First-principles data

Crystal  Space group  Case  Theory  Remark  ¹⁷O HFC principal value Aii (lowest in magnitude) [MHz]  Intermediate-magnitude principal value of the ¹⁷O hyperfine tensor [MHz]  ¹⁷O principal hyperfine coupling constant (largest in magnitude) [MHz]  A_iso^core(¹⁷O) [MHz]
monoclinic hafnium dioxide  P21/c  (Ta_Hf + Ca_Hf) complex, charge 0, spin 1/2, about C1 symmetry, nucleus: O with 2 Hf at 2.04 to 2.11 Å, 1 O at 2.12 Å and 1 Ca at 2.35 Å, with the most spin  hybrid DFT (HSE06)  this charge is never the stable one  48.4  50.2  -239  82.6
monoclinic zirconium oxide  -  Rh_Zr center, charge +2, spin 3/2, about C1 symmetry, nucleus: O with 4 Zr at 2.16 to 2.32 Å, 4.81 Å from the atom with the most spin  hybrid DFT (HSE06)  a lower, rearranged state exists  -0.32  -0.43  -4.82  1.13
alpha-aluminium oxide  -  (Hf_Al + Ge_Al) complex, charge +1, spin 1/2, about C3 symmetry, nucleus: O with 1 Ge at 1.83 Å and 3 Al at 1.88 to 2.05 Å, 1.83 Å from the atom with the most spin, mean of 3 alike  hybrid DFT (HSE06)  this charge is never the stable one  -54.6  -54.8  -87.7  7.79
hafnium zirconate  Pc  Rh_Hf center, polar orthorhombic phase, Hf and Zr in alternate (001) planes, charge -2, spin 1/2, about C1 symmetry, nucleus: O with 2 Zr at 1.96 to 2.05 Å and 1 Rh at 2.26 Å, 2.26 Å from the atom with the most spin  hybrid DFT (HSE06)  -  -50.8  -51.1  -92.4  10.8